Simulation summary

Q: What does r2SCAN+rVV10 give for monoclinic C20H16F2Ge (space group Cc)?
A: The mean Bader charge (Ge) is 1.60 e, the mean Bader charge (C) is -0.06 e, the mean Bader charge (H) is 0.06 e and the mean Bader charge (F) is -0.69 e.

Task: estimate the DFT-r2SCAN result for monoclinic KAuP2 (space group C2/c).
Answer: hole mass (at 5° from the normal to the bc plane) 0.10 m_e, hole mass (at 5° from c) 1.5 m_e and hole mass (along b) 24 m_e

Q: What does DFT-r2SCAN give for tetragonal Sc2RhAg (space group P4/mmm)?
A: The energy of formation is -0.61 eV per atom.

Task: estimate the DFT-r2SCAN result for cubic Pd2NiAl (space group Fm-3m).
Answer: interband ε2 (3 eV) 12 and interband ε2 (5 eV) 5.7